DFT results

crystal & symmetry & functional & remark & alloy formation enthalpy from the C2 parent compounds Ag$_{2}$Al$_{2}$SSe$_{3}$ and Ag$_{2}$Ga$_{2}$SSe$_{3}$ [meV per atom] \\
\hline
Ag2AlGaSSe3 & P1 & HSEsol & doubtful: it includes the strain energy of another functional's geometry & 0.946 \\